Compound & Symmetry & Method & Result \\
\hline
monoclinic AlGa5N6 & Cm & DFT (PBEsol) & average distance from N to its 4 nearest neighbors 1.938 Å \\
monoclinic C3N2Nb4 & C2/m & DFT (PBEsol) & average distance from N to its 4 nearest neighbors 2.160 Å; average distance from C to its 4 nearest neighbors 2.160 Å \\
monoclinic Ga3In2N5 & C2 & DFT (PBEsol) & average distance from N to its 4 nearest neighbors 2.034 Å \\
orthorhombic AlGaNP & I2_12_12_1 & DFT (PBE) & average distance from N to its 4 nearest neighbors 1.985 Å \\
orthorhombic AlAsGa2NP & C222_1 & DFT (PBE) & average distance from N to its 4 nearest neighbors 2.005 Å \\
InGa3Al2As2N4 & Cm & DFT (PBE) & average distance from N to its 4 nearest neighbors 2.034 Å; average distance from As to its 4 nearest neighbors 2.478 Å \\
InGa2AlP3N & Pm & DFT (PBEsol) & average distance from N to its 4 nearest neighbors 2.090 Å; average distance from P to its 4 nearest neighbors 2.379 Å \\
monoclinic B2NP & Cm & DFT (PBEsol) & average distance from N to its 4 nearest neighbors 1.633 Å; average distance from P to its 4 nearest neighbors 1.932 Å \\